Calculated properties

AsP [C2/m]
functional: hybrid DFT (HSE06)
computed monolayer band gap: 2.47 eV

Li4CaB10O16(OH)4 [Pnc2], lithium-site magnesium (MgLi), Wyckoff site 4c, atomic coordinates 0.32, 0.55, 0.19
functional: r2SCAN with HSE06 band edges
transition level ε(+/-) measured from the VBM: 4.54 eV
transition level ε(+/-) measured down from the CBM: 2.31 eV

monoclinic HfO2, fluorine–strontium defect pair (F_i–Sr_Hf)
functional: PBE0
remark: Sr_Hf–F_i(0) can rearrange into a lower defect; the host may rearrange around Sr_Hf–F_i(0); Sr_Hf–F_i can rearrange into a lower defect; the host may rearrange around Sr_Hf(0); the host may rearrange around F_i(0); F_i can rearrange into a lower defect
E_bind ((Sr_Hf-F_i)^× formed from Sr_Hf^× + F_i^×, energy cost of separating the pair): 1.81 eV

Ca3Ga2P4 (100) surface [C2/c], Ga termination above P, from the bulk band edges
functional: DFT (r2SCAN)
ionization potential (IP): 4.27 eV

CuAl2AsSe2 (100) surface [I-4m2], CuAl2AsSe2 termination above CuAl2AsSe2
functional: DFT (r2SCAN)
work function: 4.42 eV

HfSiO4 [I41/amd], B on Si's site next to Si on Hf's site
functional: PBE0
remark: the host may rearrange around B_Si–Si_Hf(+2)
transition level ε(2+/0) measured from the VBM: 0.88 eV

MgO2 [Pa-3], Mg vacancy
functional: r2SCAN with HSE06 band edges
remark: further charges may be stable
PL FWHM (300 K, electron capture, initial charge -1): 0.52 eV

MgSnSb2 [I-42d], antimony-site oxygen (OSb)
functional: r2SCAN+rVV10 with HSE06 band edges
no-phonon line energy for electron trapping by the defect in charge state 0: 0.70 eV
structural relaxation energy after a defect of charge 0 captures an electron: 0.31 eV
average phonon energy ⟨ħω⟩ for electron trapping at a defect of charge 0: 16 meV
lower-bound Huang-Rhys factor for capture of an electron by the defect with charge 0: 19.3
classical energy barrier to non-radiative electron capture by the defect in charge state 0: 0.12 eV
PL peak position for radiative electron capture by the 0 charge state: 0.39 eV

Pt2ZnAl2 (01-11) surface [P-3m1], Al termination above Pt
functional: DFT (r2SCAN)
surface energy γ: 1.27 J/m2

Na3DyCl6 [P2_1/c], dysprosium-site hafnium (HfDy)
functional: r2SCAN+rVV10 with HSE06 band edges
remark: further charges may be stable
FWHM at 300 K of the luminescence from hole capture by a centre of charge 0: 0.53 eV

Sb2(SO4)3 [P2_1/c], oxygen-site chlorine (ClO), Wyckoff 4e, x = 0.09, y = 0.55, z = 0.24
functional: r2SCAN with HSE06 band edges
transition level ε(+/-) measured from the VBM: 2.65 eV
transition level ε(+/-) measured down from the CBM: 2.93 eV

alpha-Si3N4, arsenic interstitial defect (As_i)
functional: hybrid DFT (HSE06)
remark: further charges may be stable
transition level ε(3+/2+) measured from the VBM: 0.66 eV
transition level ε(3+/2+) measured down from the CBM: 5.47 eV
transition level ε(2+/+) measured from the VBM: 1.98 eV
transition level ε(2+/+) measured down from the CBM: 4.16 eV
transition level ε(+/0) measured from the VBM: 2.70 eV
transition level ε(+/0) measured down from the CBM: 3.43 eV